r²SCAN+D3(BJ) gives the (100) surface of Ba5O4 in I4/m (8.7 Å film) a density of states N(E) averaged over approximately E_F ± 0.2 eV of 0.400 states/eV per atom. PBEsol gives the (010) Ti4MoBi surface in C2/m (3.4 Å film) a density of states N(E) averaged over approximately E_F ± 0.2 eV of 1.646 states/eV per atom. r²SCAN-L predicts that the (010) ordered TiTa0.5Nb1.5 surface in P-1 (10.7 Å film) has a density of states N(E) averaged over approximately E_F ± 0.2 eV of 1.451 states/eV per atom. PBEsol gives the (11-20) surface of LaZrPd2Sb2 in P-3m1 (9.1 Å film) a density of states N(E) averaged over approximately E_F ± 0.2 eV of 0.741 states/eV per atom. vdW-DF3-opt1 gives the (110) surface of MoIr3Al2 in P4/mmm (4.1 Å film) (remark: doubtful) a density of states N(E) averaged over approximately E_F ± 0.2 eV of 1.001 states/eV per atom. r²SCAN+SOC predicts that the (110) surface of Ta4Al5 in I4/mmm (12.5 Å film) has a density of states N(E) averaged over approximately E_F ± 0.2 eV of 0.418 states/eV per atom. PBEsol predicts that the (001) FePt2 surface in I4/mmm (11.3 Å film) has a density of states N(E) averaged over approximately E_F ± 0.2 eV of 0.828 states/eV per atom, a spin polarization around the Fermi energy of -27.84 %, a max. atomic spin moment m_s of 2.993 μB, a MCA energy (positive for easy-axis anisotropy) of 2.475 meV per atom, a magnetocrystalline anisotropy energy per unit film area (positive for an easy axis) of 32.14 mJ/m² and an orbital moment of the most magnetic element of 0.037 μB. LDA gives the (100) VAu surface in P21/m (10.9 Å film) a density of states N(E) averaged over approximately E_F ± 0.2 eV of 0.836 states/eV per atom. PBEsol gives the (100) Pt4Cu5 surface in I4/mmm (15.8 Å film) a density of states N(E) averaged over approximately E_F ± 0.2 eV of 0.800 states/eV per atom. SG4 gives a (100) surface slab of SrZn2As2 (about 8 Å thick (on the ordered crystal's own axes), with Sb for the outermost As) a density of states N(E) averaged over approximately E_F ± 0.2 eV of 0.344 states/eV per atom. PBEsol gives a (001) film of CoNi2 (about 10 Å thick) a density of states N(E) averaged over approximately E_F ± 0.2 eV of 1.470 states/eV per atom and a max. atomic spin moment m_s of 1.974 μB. r2SCAN gives the (11-20) BaLaAu4 surface in P6/mmm (4.8 Å film) (remark: doubtful) a density of states N(E) averaged over approximately E_F ± 0.2 eV of 0.441 states/eV per atom.